First-principles data

diamond cubic Si, complex formed by substitutional Au and Li at an interstitial site (Au_Si–Li_i) by HSE06 hybrid DFT => spin magnetic moment in the -1 charge state 1 Bohr magnetons, spin magnetic moment in the -2 charge state 0 Bohr magnetons
baddeleyite-type HfO2, complex formed by a Sr substitutional on Hf and a Sr substitutional on Hf (SrHf–SrHf) by HSE06 hybrid DFT => spin magnetic moment in the -4 charge state 0 Bohr magnetons
corundum (Al2O3), complex formed by a C substitutional on O and a C substitutional on O (CO–CO) by HSE06 hybrid DFT (remark: C_O–C_O(+4) may not be converged; the host may rearrange around C_O–C_O(+4); a level of C_O–C_O may be missing) => spin magnetic moment in the +4 charge state 0 Bohr magnetons
α-quartz GeO2 (space group P3_121), complex formed by a Hf substitutional on Ge and a Si substitutional on Ge (HfGe–SiGe) by HSE06 hybrid DFT => spin magnetic moment in the +1 charge state 1 Bohr magnetons, spin magnetic moment in the 0 charge state 0 Bohr magnetons
2H-WSe2 (space group P63/mmc), P on Se's site next to a vacancy of Se by HSE06 hybrid DFT => spin magnetic moment in the 0 charge state 1 Bohr magnetons, spin magnetic moment in the -1 charge state 0 Bohr magnetons
α-quartz SiO2 (space group P3221), C on O's site next to C on O's site by HSE06 hybrid DFT => spin magnetic moment in the 0 charge state 0 Bohr magnetons, spin magnetic moment in the -1 charge state 1 Bohr magnetons
monoclinic ZrO2 (space group P21/c), Ga on Zr's site next to Si on Zr's site by HSE06 hybrid DFT (remark: some electrons of Ga_Zr–Si_Zr(-3) may be the host's own; the host may rearrange around Ga_Zr–Si_Zr(-3)) => spin magnetic moment in the -3 charge state 0 Bohr magnetons
monoclinic ordered Hf0.5Zr0.5O2 (space group Pc), hafnium–oxygen divacancy (VHf–VO), an ordered alloy by HSE06 hybrid DFT => spin magnetic moment in the -2 charge state 0 Bohr magnetons, spin magnetic moment in the -3 charge state 1 Bohr magnetons
cubic diamond (C), complex formed by substitutional Al and substitutional Al (AlC–AlC) by HSE06 hybrid DFT => spin magnetic moment in the +1 charge state 1 Bohr magnetons, spin magnetic moment in the 0 charge state 0 Bohr magnetons, spin magnetic moment in the -1 charge state 1 Bohr magnetons, spin magnetic moment in the -2 charge state 0 Bohr magnetons
zinc-blende GaAs (space group F-43m), complex formed by an In substitutional on Ga and a Si substitutional on Ga (InGa–SiGa) by HSE06 hybrid DFT => spin magnetic moment in the +1 charge state 0 Bohr magnetons
h-BN, complex formed by a B-on-N antisite and the N vacancy (BN–VN) by HSE06 hybrid DFT (remark: B_N–v_N(-2) has rearranged away from the named sites) => spin magnetic moment in the -2 charge state 1 Bohr magnetons
alpha-GaN, complex formed by a C substitutional on Ga and a Sc substitutional on Ga (CGa–ScGa) by HSE06 hybrid DFT => spin magnetic moment in the +2 charge state 1 Bohr magnetons, spin magnetic moment in the +1 charge state 0 Bohr magnetons, spin magnetic moment in the 0 charge state 1 Bohr magnetons
alpha-Ge, complex formed by substitutional As and substitutional Si (AsGe–SiGe) by HSE06 hybrid DFT => spin magnetic moment in the +1 charge state 0 Bohr magnetons
B4 ZnO, complex formed by a Si substitutional on Zn and the O vacancy (SiZn–VO) by HSE06 hybrid DFT (remark: Si_Zn–v_O(+4) may not be converged) => spin magnetic moment in the +4 charge state 0 Bohr magnetons
rutile SnO2 (space group P4_2/mnm), Ca substitutional on Sn (CaSn) by HSE06 hybrid DFT => spin magnetic moment in the 0 charge state 2 Bohr magnetons, spin magnetic moment in the -1 charge state 1 Bohr magnetons, spin magnetic moment in the -2 charge state 0 Bohr magnetons
cubic Y2O3, complex formed by a F substitutional on O and the O self-interstitial (F_O–O_i) by HSE06 hybrid DFT (remark: the host may rearrange around F_O–O_i(+2)) => spin magnetic moment in the +2 charge state 1 Bohr magnetons
bixbyite In2O3 (space group Ia-3), complex formed by a Si substitutional on In and a Sn substitutional on In (SiIn–SnIn) by HSE06 hybrid DFT => spin magnetic moment in the +2 charge state 0 Bohr magnetons
cubic MgO (space group Fm-3m), complex formed by a B substitutional on Mg and a Ti substitutional on Mg (BMg–TiMg) by HSE06 hybrid DFT (remark: B_Mg–Ti_Mg(-3) can rearrange into a lower defect; B_Mg–Ti_Mg(-3) has rearranged away from the named sites; the host may rearrange around B_Mg–Ti_Mg(-3); some electrons of B_Mg–Ti_Mg(-3) may be the host's own; B_Mg–Ti_Mg can rearrange into a lower defect) => spin magnetic moment in the -3 charge state 0 Bohr magnetons
beta-Ga2O3 (space group C2/m), C on O's site next to Hf on Ga's site by HSE06 hybrid DFT (remark: the host may rearrange around C_O–Hf_Ga(+2)) => spin magnetic moment in the +2 charge state 1 Bohr magnetons
ceria (CeO2), Sc substitutional on Ce (ScCe) by HSE06 hybrid DFT => spin magnetic moment in the -1 charge state 0 Bohr magnetons
cubic CaF2 (space group Fm-3m), O substitutional on F (OF) by HSE06 hybrid DFT (remark: the host may rearrange around O_F(+2)) => spin magnetic moment in the +2 charge state 1 Bohr magnetons
zinc-blende Si0.5Ge0.5, complex formed by a C substitutional on Si and the Si vacancy (CSi–VSi), an ordered alloy by HSE06 hybrid DFT (remark: C_Si–v_Si(0) can rearrange into a lower defect; C_Si–v_Si can rearrange into a lower defect; another spin is within 0.1 eV) => spin magnetic moment in the 0 charge state 0 Bohr magnetons
zinc-blende ZnTe, Cl substitutional on Te (ClTe) by HSE06 hybrid DFT (remark: the host may rearrange around Cl_Te(-1)) => spin magnetic moment in the -1 charge state 0 Bohr magnetons
wurtzite AlN, complex formed by a C substitutional on N and a C substitutional on N (CN–CN) by HSE06 hybrid DFT (remark: C_N–C_N(+3) may not be converged) => spin magnetic moment in the +3 charge state 1 Bohr magnetons